Q: What does HSE give for LaBiMgSiO₆ [P2₁, monoclinic]?
A: The volume is 11.1 Å³/atom.

Task: estimate the r²SCAN result for CaY₄ReIr₂AlH₂₄ [R3m, rhombohedral].
Answer: energy of formation -0.54 eV/atom

Task: estimate the HSE result for KTaSi₂O₇ [P4bm, tetragonal].
Answer: calculated band gap 5.77 eV

Q: What does r²SCAN give for V₂CoB₃ [Cmcm, orthorhombic]?
A: The shear modulus is 190 GPa and the Young's modulus is 463 GPa.

Task: estimate the r²SCAN result for Bi2SeS2 [R-3m].
Answer: density 6.57 g/cm³, energy above competing phases 38 meV/atom and cohesive energy 2.99 eV/atom

Task: estimate the r²SCAN result for Nb₅B₄N₂ [Immm, orthorhombic].
Answer: bulk modulus 301 GPa

Q: What does r²SCAN give for Ba₂AgScO₄ [P4/mmm, tetragonal]?
A: The calculated least direct gap is 2.46 eV.

Task: estimate the Boltzmann equation in r2SCAN+D4 result for TmYO₂Cl₂ [P3m1, trigonal] (temperature: 300).
Answer: mean lattice thermal conductivity at 300 K by the Boltzmann equation in r2SCAN 12.24 W/(m K), lattice thermal conductivity in its worst direction at 300 K by the Boltzmann equation in r2SCAN 0.79 W/(m K), ratio of the lattice thermal conductivity in r2SCAN with dispersion forces at 300 K in the best direction to that in the worst 22.6, mean width of the phonons, as a share of their frequency, in r2SCAN with dispersion forces at 300 K 1.1 % and share of the lattice thermal conductivity that is tunnelling between modes at 300 K by the Boltzmann equation in r2SCAN 1.00 %

Task: estimate the r²SCAN result for Ba₃La₂ZnPb₃ [P6₃/mcm, hexagonal].
Answer: net moment 0.00 μB/atom

Task: estimate the HSE result for K₂Cd₃Te₄ [Pnma, orthorhombic].
Answer: calculated least direct gap 2.36 eV

Q: What does HSE give for Ba3Sc2IrO9 [P-3m1]?
A: The largest atomic moment is 1.22 μB, the magnetisation is 0.00 T and the lead of parallel spins over the best other order is -20 meV per magnetic atom.

Q: What does r2SCAN+D4 give for TmOBr [P4/nmm, tetragonal]?
A: The volume is 19.8 Å³/atom.

Task: estimate the r²SCAN result for SrC₆H [P6̄m2, hexagonal].
Answer: phonon-limited resistivity at 300 K along the best direction in r2SCAN 7.06 μΩ cm, ratio of the highest to the lowest resistivity by direction in r2SCAN 26.40, phonon-limited resistivity at 77 K by Ziman's formula in r2SCAN 1.26 μΩ cm, rise of the phonon-limited resistivity with temperature at 300 K in r2SCAN 0.588 % per K, Drude lifetime of the electrons at 300 K in r2SCAN 22.8 fs and plasma energy in r2SCAN 4.54 eV

Task: estimate the HSE06 with spin-orbit coupling where it matters, at 300 K result for Zr₂OS₃ [P2₁/m, monoclinic].
Answer: density-of-states mass of the electrons in HSE06 3.15 mₑ

Q: What does r²SCAN give for Mg₂Cu₃Al [R3̄m, rhombohedral]?
A: The density is 5.05 g/cm³, the energy above competing phases is -27 meV/atom, the cohesive energy is 3.35 eV/atom and the states at Fermi level is 0.27 per eV per atom.

Q: What does r²SCAN give for K₃Sr₂P [P3̄m1, trigonal]?
A: The bulk modulus is 8 GPa.

Q: What does r2SCAN+U give for Al₂V₄O₁₃ [C2/m, monoclinic]?
A: The density is 3.68 g/cm³ and the energy above competing phases is 35 meV/atom.

Q: What does Boltzmann equation in PET-MAD, on a structure that the potential relaxed and DFT didn't give for TcAlGe [P4/nmm] (temperature: 300)?
A: The mean lattice thermal conductivity at 300 K by the Boltzmann equation in a learned potential is 15.41 W/(m K), the lattice thermal conductivity in its best direction at 300 K by the Boltzmann equation in a learned potential is 17.37 W/(m K), the lattice thermal conductivity in its worst direction at 300 K by the Boltzmann equation in a learned potential is 11.49 W/(m K), the ratio of the best direction's lattice thermal conductivity to the worst's at 300 K by the Boltzmann equation in a learned potential is 1.51, the mean lattice thermal conductivity with one isotope of each element at 300 K by the Boltzmann equation in a learned potential is 16.11 W/(m K) and the mean width of the phonons, as a share of their frequency, at 300 K by the Boltzmann equation in a learned potential is 0.72 %.

Q: What does r²SCAN give for K₂Mo₃ReO₁₂ [R3̄m, rhombohedral]?
A: The net moment is 0.00 μB/atom.

Q: What does vdW-DF3-opt2 give for Nb₄CN₂S₂ [P3̄m1, trigonal]?
A: The energy of formation is -1.11 eV/atom.

Q: What does HSE06+D3 give for WMo₂Se₂S₄ [R3m, rhombohedral]?
A: The volume is 17.4 Å³/atom.

Q: What does r2SCAN's bands fitted to HSE06's (with spin-orbit coupling) give for orthorhombic SnWO₄?
A: The band gap of the bands used, in HSE06 with spin-orbit coupling is 2.05 eV.

Task: estimate the r²SCAN result for PbP [Pmma, orthorhombic].
Answer: energy of formation -0.02 eV/atom

Q: What does r²SCAN give for TiNbO₄ [I4₁md, tetragonal]?
A: The energy of formation is -3.04 eV/atom.